r2SCAN+D3(BJ)-ATM run on Zn2SiO5 (space group Cm), Cu substituting for Zn, 1 in 8 finished: theoretical ε(lowest unoccupied) − ε(highest occupied) = 0.984 eV
CAM-B3LYP run on beta-UNiO₄, neutral Ni-on-U antisite, 24-atom cell (remark: doubtful: the moment doesn't fit the electron count, so bands are partly filled on this k-mesh) finished: theoretical ε(lowest unoccupied) − ε(highest occupied) = 0.000 eV, net magnetic moment of the simulation cell (spin only) = 5 μB, maximum spin magnetic moment on a single atom = 1.508 μB
hybrid DFT (HSE06) run on GdSeO3Cl (space group Pnma), F substituting for O (2-fold site), 1 in 12 finished: theoretical ε(lowest unoccupied) − ε(highest occupied) = 2.319 eV, net magnetic moment of the simulation cell (spin only) = 27 μB, maximum spin magnetic moment on a single atom = 6.931 μB
DFT-LDA run on In₂Ga₃PSb₄ (space group Cm), Se on the Sb site (next to 1 Ga and 3 In), 1 in 12 finished: theoretical ε(lowest unoccupied) − ε(highest occupied) = 0.000 eV
DFT (PBEsol) run on shcherbinaite (V₂O₅), Zr on the vanadium site, 1 in 8 finished: theoretical ε(lowest unoccupied) − ε(highest occupied) = 0.198 eV
hybrid DFT (HSE06) run on SrAuP (space group P6₃/mmc), Ni on the Au site, 1 in 8 finished: theoretical ε(lowest unoccupied) − ε(highest occupied) = 0.000 eV
DD-r2SCANH run on beta-Ba₂TiO₄, Bi on the Ba site (8-fold site), 1 in 8 finished: theoretical ε(lowest unoccupied) − ε(highest occupied) = 3.067 eV, net magnetic moment of the simulation cell (spin only) = 1 μB, maximum spin magnetic moment on a single atom = 0.188 μB
r2SCAN0 run on ordered Ga₀.₂₅Al₀.₇₅As (space group Cm), Ge on the Ga site (site 1 of 2), 1 in 4 finished: theoretical ε(lowest unoccupied) − ε(highest occupied) = 0.000 eV
DFT (PBEsol) run on chalcopyrite CuInS₂ (space group I4̄2d), Cd on the Cu site, 10% Cd finished: theoretical ε(lowest unoccupied) − ε(highest occupied) = 0.000 eV
hybrid DFT (HSE06) run on Ga6N4PAs (space group P3m1), Sn substituting for Ga (site 5 of 6), 1 in 18 finished: theoretical ε(lowest unoccupied) − ε(highest occupied) = 0.000 eV
DFT (r2SCAN) run on CaMgSb₂ (space group Pmmn), neutral Sb-on-Mg antisite, 32-atom cell finished: theoretical ε(lowest unoccupied) − ε(highest occupied) = 0.000 eV
WC+SOC run on InAl3AsSb3 (space group P1) finished: theoretical ε(lowest unoccupied) − ε(highest occupied) = 0.118 eV
hybrid DFT (HSE06) run on Ge (space group P4₃2₁2), substitutional Nb dopant (site 2 of 2), 1 in 24 finished: theoretical ε(lowest unoccupied) − ε(highest occupied) = 0.000 eV
HSE06+SOC run on HfV₂O₇ (space group Pa3̄), Cd on the vanadium site, 1 in 8 finished: theoretical ε(lowest unoccupied) − ε(highest occupied) = 2.776 eV, net magnetic moment of the simulation cell (spin only) = 3 μB, maximum spin magnetic moment on a single atom = 0.653 μB, maximum absolute m_orb over all atomic sites = 0.007 μB
hybrid DFT (HSE06) run on Cu₃P₂O₈ (space group R3), As on the P site (site 1 of 2), 1 in 4 (remark: not the ground state) finished: theoretical ε(lowest unoccupied) − ε(highest occupied) = 3.353 eV, net magnetic moment of the simulation cell (spin only) = 6 μB, maximum spin magnetic moment on a single atom = 0.779 μB
hybrid DFT (HSE06) run on Mg₃Pb₅S₇Se (space group Cm), neutral S vacancy (site 4 of 7), 48-atom cell finished: theoretical ε(lowest unoccupied) − ε(highest occupied) = 0.000 eV
hybrid DFT (HSE06) run on ordered Cd₀.₂₅Hg₀.₇₅Se (space group I4̄2m), As on the Se site, 1 in 16 finished: theoretical ε(lowest unoccupied) − ε(highest occupied) = 0.000 eV
RS-DDH run on Mg₂SiO₄ (space group P3̄m1), Au on the Si site, 1 in 6 finished: theoretical ε(lowest unoccupied) − ε(highest occupied) = 4.578 eV, net magnetic moment of the simulation cell (spin only) = 1 μB, maximum spin magnetic moment on a single atom = 0.737 μB
DFT (PBEsol) run on wurtzite InAs (space group P63mc), Pb substituting for In, 1 in 24 finished: theoretical ε(lowest unoccupied) − ε(highest occupied) = 0.000 eV
B3LYP run on Cd₄Zn₂S₅Te (space group P1), Sb on the S site (site 5 of 5), 1 in 10 finished: theoretical ε(lowest unoccupied) − ε(highest occupied) = 0.000 eV
hybrid DFT (HSE06) run on stannite-type Cu₂HgSnTe₄, Cr on the Hg site, 1 in 4 finished: theoretical ε(lowest unoccupied) − ε(highest occupied) = 0.000 eV, net magnetic moment of the simulation cell (spin only) = 4 μB, maximum spin magnetic moment on a single atom = 4.040 μB
DD-RSH-CAM run on SrHOBr (space group C2/m), N on the O site, 1 in 8 finished: theoretical ε(lowest unoccupied) − ε(highest occupied) = 5.289 eV, net magnetic moment of the simulation cell (spin only) = 1 μB, maximum spin magnetic moment on a single atom = 0.292 μB
hybrid DFT (HSE06) run on Gd₅V₂O₁₂ (space group C2) finished: theoretical ε(lowest unoccupied) − ε(highest occupied) = 2.316 eV, maximum spin magnetic moment on a single atom = 6.936 μB
DFT-LDA run on In₂Ga₈P₅Sb₅ (space group Cm), Pb on the In site (next to 2 P and 2 Sb), 1 in 4 finished: theoretical ε(lowest unoccupied) − ε(highest occupied) = 0.000 eV
hybrid DFT (HSE06) run on Al₂SSe₂ (space group I4₁md), Cl on the S site, 1 in 6 finished: theoretical ε(lowest unoccupied) − ε(highest occupied) = 0.000 eV
hybrid DFT (HSE06) run on In₈N₃As₅ (space group Pmm2), neutral In-on-As antisite (site 2 of 3), 32-atom cell finished: theoretical ε(lowest unoccupied) − ε(highest occupied) = 0.000 eV
HSE12s run on BaCo2P2O8 (space group R-3), neutral Co vacancy, 52-atom cell finished: theoretical ε(lowest unoccupied) − ε(highest occupied) = 1.249 eV, net magnetic moment of the simulation cell (spin only) = 23 μB, maximum spin magnetic moment on a single atom = 3.314 μB
HSE06+D3(BJ) run on In₈Te₃Se₃S₂ (space group Pm), neutral S-on-In antisite (site 8 of 8), 32-atom cell finished: theoretical ε(lowest unoccupied) − ε(highest occupied) = 0.484 eV, net magnetic moment of the simulation cell (spin only) = 1 μB, maximum spin magnetic moment on a single atom = 0.456 μB
DFT (r2SCAN) run on RuSbP (space group Pmn21), neutral Sb vacancy, 24-atom cell finished: theoretical ε(lowest unoccupied) − ε(highest occupied) = 0.000 eV
DFT (PBEsol) run on chalcopyrite ZnSnAs₂ finished: theoretical ε(lowest unoccupied) − ε(highest occupied) = 0.024 eV
DFT (r2SCAN) run on Ta₂Nb₄VN₇ (space group P6̄m2), S on the N site (site 4 of 4), 14.3% S finished: theoretical ε(lowest unoccupied) − ε(highest occupied) = 0.000 eV
vdW-DF2 run on Ga5Al3As2Sb6 (space group Pm) finished: theoretical ε(lowest unoccupied) − ε(highest occupied) = 0.000 eV